HSE06 run on TiS2 [C2/m], on the lattice of ZrS2 finished: calculated Eg^dir = 1.064 eV
PBEsol run on Ba₄Zn₂Sb₃P [Cm], on the lattice of Ba4Zn2As3P finished: calculated Eg^dir = 0.194 eV
r2SCAN run on Ag2CdGeCl6 [R3] finished: calculated Eg^dir = 3.074 eV
HSE12s run on AgCuHgSnTe₄ [I4̄], at 4 GPa finished: calculated Eg^dir = 0.476 eV